Computed values

Crystal  Space group  Functional  Result
orthorhombic NaBa2O  Cmme, orthorhombic  r2SCAN+rVV10  width of the transparency window above the lowest plasmon 0.76 eV; hyperbolic bandwidth 0.00 eV; C* 19; CIELAB L* 73.8; a* (CIE 1976 L*a*b*) 6; colour coordinate b* 18
GeAs3S6  R3  r2SCAN  width of the transparency window above the lowest plasmon 0.20 eV; hyperbolic bandwidth 0.03 eV; C* 7; CIELAB L* 59; a* (CIE 1976 L*a*b*) 4; colour coordinate b* -6
tetragonal tungsten disilicide  -  r2SCAN  width of the transparency window above the lowest plasmon 0.47 eV; hyperbolic bandwidth 0.00 eV; C* 6; CIELAB L* 74; a* (CIE 1976 L*a*b*) 0.00; colour coordinate b* -6
tetragonal LiNi4O5  I4/m, tetragonal  r2SCAN  width of the transparency window above the lowest plasmon 0.08 eV; C* 13; CIELAB L* 54; a* (CIE 1976 L*a*b*) -4; colour coordinate b* -13; minimum plasma frequency over polarization directions 0.40 eV
tetragonal La4Al3O10  I4/mmm, tetragonal  r2SCAN  width of the transparency window above the lowest plasmon 0.08 eV; hyperbolic bandwidth 0.34 eV; C* 6; CIELAB L* 39; a* (CIE 1976 L*a*b*) 1; colour coordinate b* -5
tetragonal Li2Sr3Nb4O13  I4/mmm, tetragonal  r2SCAN  width of the transparency window above the lowest plasmon 2.30 eV; hyperbolic bandwidth 0.36 eV; C* 20; CIELAB L* 23; a* (CIE 1976 L*a*b*) -3; colour coordinate b* -20
cubic GaTa4Te4Se4  F-43m, cubic  r2SCAN  width of the transparency window above the lowest plasmon 0.00 eV; hyperbolic bandwidth 0.00 eV; C* 5; CIELAB L* 63; a* (CIE 1976 L*a*b*) 5; colour coordinate b* -1
CuIn2Se4  I-4  r2SCAN+rVV10  width of the transparency window above the lowest plasmon 0.00 eV; hyperbolic bandwidth 0.00 eV; C* 14; CIELAB L* 53; a* (CIE 1976 L*a*b*) -3; colour coordinate b* -14
rhombohedral Ba4SI3  R-3m, rhombohedral  r2SCAN+rVV10  width of the transparency window above the lowest plasmon 2.34 eV; hyperbolic bandwidth 0.00 eV; C* 65; CIELAB L* 59; a* (CIE 1976 L*a*b*) 16; colour coordinate b* 63
Sc5GeTe5  C2/m  r2SCAN  width of the transparency window above the lowest plasmon 0.02 eV; hyperbolic bandwidth 0.00 eV; C* 1; CIELAB L* 69; a* (CIE 1976 L*a*b*) -1; colour coordinate b* 0.0
monoclinic Sc3S4  C2/m, monoclinic  r2SCAN+rVV10  width of the transparency window above the lowest plasmon 0.12 eV; hyperbolic bandwidth 0.00 eV; C* 15; CIELAB L* 51; a* (CIE 1976 L*a*b*) -4; colour coordinate b* -14
Cs12Rb3Au4  Im-3m  r2SCAN  width of the transparency window above the lowest plasmon 0.00 eV; hyperbolic bandwidth 0.00 eV; C* 35; CIELAB L* 49; a* (CIE 1976 L*a*b*) 24; colour coordinate b* 25